Calculated properties

crystal  space group  method  density of states within about 0.2 eV of the Fermi level [states/eV per atom]  spin polarisation near the Fermi level [%]  largest spin moment on one atom [μB]
Sr2TiRuO6  I4/m  DFT (PBE)  0.248  -79.69  1.369